compound, space group, case, method, remark, result
TiV5, Cmmm, "(100) surface, 6.4 Å film", DFT (PBEsol), -, surface energy σ 2.5 J m-2
Ba6PdAg5, "C2/m, monoclinic", "neutral Ag-site vacancy (V(Ag)) (next to 4 Ag, 8 Ba and 2 Pd), 36-atom cell, from the pure elements", DFT (r2SCAN), -, E_f 0.4 eV
(110) Co4Pt surface, "I4/m, tetragonal", 8.0 Å film, DFT (PBEsol), -, mean nearest-neighbor separation 2.395 angstrom; film thickness measured between the outermost atomic centers 6.905 angstrom; shortest interatomic contact 2.335 angstrom
Pd4Ge, "Cmmm, orthorhombic", "neutral H interstitial (H(i)), 30-atom cell, Ge-rich", hybrid DFT (HSE06), doubtful: it includes the strain energy of another functional's geometry, E_f -0.2 eV
V3Cr2, "I4/mmm, tetragonal", -, DFT (r2SCAN), -, unit-cell edge length a 2.910 angstrom; unit cell dimension c 14.62 angstrom
(110) InGaAlP3 surface, "Cmc2_1, orthorhombic", 3.9 Å film, DFT (r2SCAN), -, surface energy σ 0.6 J m-2
Tl2ZrBr6, "C2/m, monoclinic", "Pb dopant on a Tl site (Pb(Tl)), 1 in 8", DFT (r2SCAN), -, substitution energy E_sub 1.5 eV
Ba4SbS2, Cmcm, "(010) surface, 14.6 Å film", r2SCAN+D4, doubtful: it includes the strain energy of another functional's geometry, surface energy σ 0.5 J m-2
(10-10) LiLaAg2P2 surface, "P-3m1, trigonal", 11.1 Å film, DFT (r2SCAN), -, ionization potential (IP) 4.6 eV
Mn2ReCdGe2, "Cccm, orthorhombic", -, r2SCAN+rVV10, -, mean atomic volume 18 Å^3/atom
(101) LuPb2 surface, "I4/mmm, tetragonal", 10.9 Å film, DFT (r2SCAN), doubtful, D(E) averaged from about 0.2 eV below to about 0.2 eV above EF 0.738 states/eV per atom
(0001) La2Pd6Al surface, "R-3m, rhombohedral", 11.6 Å film, DFT (r2SCAN), -, mean nearest-neighbor separation 2.583 angstrom; film thickness measured between the outermost atomic centers 9.300 angstrom; shortest interatomic contact 2.456 angstrom
Ca3W2N6, -, "(101)-oriented slab, about 8 Å thick (on the ordered crystal's own axes)", DFT (PBEsol), -, ionization potential (IP) 4.4 eV
Mn2CoAl, "F-43m, cubic", "Re dopant on a Co site (Re(Co)), 1 in 8", TASK, "doubtful: the moment doesn't fit the electron count, so bands are partly filled on this k-mesh", M_tot per cell 64.2 μ_B; maximum local spin moment 3.810 μ_B
PbSnSeTe, "P2/m, monoclinic", "neutral antisite Pb on the Sn sublattice (Pb(Sn)), 32-atom cell, from the pure elements", DFT (PBEsol), -, E_f -0.2 eV
Y3Zr2N4, "P-3m1, trigonal", "W dopant on a Zr site (W(Zr)), 1 in 8", r2SCAN+rVV10, -, substitution energy E_sub 4.0 eV